Computed values

[ωB97M-V//ωB97X-D3(BJ)] gas-phase HfH3(CH3O)···BH3 adduct formed prior to ligand exchange to HfH4 and BH2OCH3, spin multiplicity 1 (remark: not checked against measurements): enthalpy relative to the separated reactants at 298 K = -228.9 kJ mol⁻¹
[PW6B95-D3(BJ)//ωB97X-D3(BJ)] the product complex of the gas-phase ligand exchange NiCl2 + SiH2I2 → NiClI + SiH2ClI, triplet (remark: not checked against measurements): enthalpy relative to the separated reactants at 298 K = -80.2 kJ mol⁻¹
[PBE0-D3(BJ)//ωB97X-D3(BJ)] reactant-complex minimum on the gas-phase potential energy surface for the protolysis Ti(CH3)Cl3 + CH3CH(CH3)OH → Ti(CH3CH(CH3)O)(CH3)Cl2 + HCl, spin multiplicity 1 (remark: not checked against measurements): enthalpy relative to the separated reactants at 298 K = -48.7 kJ mol⁻¹
[r²SCAN-D4//ωB97X-D3(BJ)] reactant complex of the gas-phase ligand exchange Al(CH3)2Cl + Si(CH3)3(N(CH3)2) → Al(N(CH3)2)(CH3)Cl + Si(CH3)4, spin multiplicity 1 (remark: not checked against measurements): enthalpy relative to the separated reactants at 298 K = -117.3 kJ mol⁻¹
[r²SCAN-D4//ωB97X-D3(BJ)] product complex for the gas-phase abstraction reaction Ta(CH3O)5 + O → Ta(CH3O)4(HCHO) + OH, spin multiplicity 3 (remark: not checked against measurements): enthalpy relative to the separated reactants at 298 K = -199.5 kJ mol⁻¹
[PW6B95-D3(BJ)//ωB97X-D3(BJ)] reactant complex of the gas-phase protolysis Nb(N(CH3)2)5 + CH3CH(CH3)OH → Nb(CH3CH(CH3)O)(N(CH3)2)4 + HN(CH3)2, spin multiplicity 1 (remark: not checked against measurements): enthalpy relative to the separated reactants at 298 K = -29.1 kJ mol⁻¹
[PW6B95-D3(BJ)//ωB97X-D3(BJ)] the reactant complex of the gas-phase ligand exchange TiH2Br2 + BH3 → TiH3Br + BH2Br, singlet (remark: not checked against measurements): enthalpy relative to the separated reactants at 298 K = -234.7 kJ mol⁻¹
[PW6B95-D3(BJ)//ωB97X-D3(BJ)] the reactant complex of the gas-phase ligand exchange Ti(C2H5)Cl3 + Zn(C2H5)2 → Ti(C2H5)2Cl2 + Zn(C2H5)Cl, singlet (remark: not checked against measurements): enthalpy relative to the separated reactants at 298 K = -13.2 kJ mol⁻¹
[ωB97M-V//ωB97X-D3(BJ)] reactant complex for gas-phase abstraction from In(CH3)3 by NH2 to give In(CH2)(CH3)2 and NH3, 2S+1 = 2 (remark: not checked against measurements): enthalpy relative to the separated reactants at 298 K = -70.7 kJ mol⁻¹
[PBE0-D3(BJ)//ωB97X-D3(BJ)] product complex of the gas-phase reaction MoO2(acac)2 + SiH(NH2)3 → MoH(O)2(acac) + Si(NH2)3(OC(CH3)(CHC(O)(CH3))), singlet; second reactant: a molecular model of a hydride on nitride; surface modeled: silicon nitride; acac: acetylacetonate (remark: not checked against measurements): enthalpy relative to the separated reactants at 298 K = -38.8 kJ mol⁻¹
[PBE0-D3(BJ)//ωB97X-D3(BJ)] product complex of the gas-phase protolysis NbCp(CO)4 + CH3OH → Nb(CH3O)(CO)4 + CpH, spin multiplicity 1 (remark: not checked against measurements): enthalpy relative to the separated reactants at 298 K = 111.4 kJ mol⁻¹
[ωB97M-V//ωB97X-D3(BJ)] reactant complex of the gas-phase reaction Hf(CH3)2Cp2 + HOSiH2OSiH2OH → Hf(OSiH2OSiH2OH)(CH3)Cp2 + CH4, singlet; path: direct proton transfer from the second OH; second reactant: a molecular model of a pair of neighbouring silanols; surface modeled: silica (remark: not checked against measurements): enthalpy relative to the separated reactants at 298 K = -28.7 kJ mol⁻¹
[r²SCAN-D4//ωB97X-D3(BJ)] product complex of the gas-phase abstraction Ru(Me-amd)2(CO)2 + OH → Ru(CH3NC(CH2)NCH3)(Me-amd)(CO)2 + H2O, doublet; Me-amd: N,N'-dimethylacetamidinate (remark: not checked against measurements): enthalpy relative to the separated reactants at 298 K = -132.1 kJ mol⁻¹
[r²SCAN-D4//ωB97X-D3(BJ)] gas-phase HfH3(CH3O)···AlH3 adduct formed prior to ligand exchange to HfH4 and AlH2(CH3O), spin multiplicity 1 (remark: not checked against measurements): enthalpy relative to the separated reactants at 298 K = -177.2 kJ mol⁻¹
[r²SCAN-D4//ωB97X-D3(BJ)] product complex of the gas-phase reaction Ru(C2H5)Cp(CO)2 + Si(OH)3(Si(OH)3) → Ru(Si(OH)3)Cp(CO)2 + Si(OH)3(CH2CH3), singlet; second reactant: a molecular model of an oxygen vacancy, which is an Si-Si bond; surface modeled: silica (remark: not checked against measurements): enthalpy relative to the separated reactants at 298 K = -205.3 kJ mol⁻¹
[r²SCAN-D4//ωB97X-D3(BJ)] the product complex of the gas-phase ligand exchange Ir(hfac)(CO)2 + Al(CH3)3 → Ir(CH3)(CO)2 + Al(hfac)(CH3)2, singlet; hfac: hexafluoroacetylacetonate (remark: not checked against measurements): enthalpy relative to the separated reactants at 298 K = -191.1 kJ mol⁻¹
[PW6B95-D3(BJ)//ωB97X-D3(BJ)] reactant complex of the gas-phase oxidative addition Ir(Me-amd)(CO)2 + N2H4 → Ir(Me-amd)(NH2)2(CO)2, singlet; Me-amd: N,N'-dimethylacetamidinate (remark: not checked against measurements): enthalpy relative to the separated reactants at 298 K = -22.9 kJ mol⁻¹
[PBE0-D3(BJ)//ωB97X-D3(BJ)] product complex of Sn(N(CH3)2)4 + HCl → Sn(N(CH3)2)3Cl + HN(CH3)2 (gas-phase protolysis), spin multiplicity 1 (remark: not checked against measurements): enthalpy relative to the separated reactants at 298 K = -131.0 kJ mol⁻¹
[r²SCAN-D4//ωB97X-D3(BJ)] product complex of the gas-phase protolysis MnCp2 + HBr → MnCpBr + CpH, sextet (remark: not checked against measurements; a ground state's spin is unsure): enthalpy relative to the separated reactants at 298 K = -100.4 kJ mol⁻¹
[r²SCAN-D4//ωB97X-D3(BJ)] intermediate complex on the reactant side of the transition state for the gas-phase insertion RhH(CO)4 + GeH2 → Rh(GeH3)(CO)4, spin multiplicity 1 (remark: not checked against measurements): enthalpy relative to the separated reactants at 298 K = -66.5 kJ mol⁻¹
[ωB97M-V//ωB97X-D3(BJ)] the product complex of the gas-phase ligand exchange MoH(O)2Cl + AlH3 → MoH2(O)2 + AlH2Cl, singlet (remark: not checked against measurements): enthalpy relative to the separated reactants at 298 K = -184.5 kJ mol⁻¹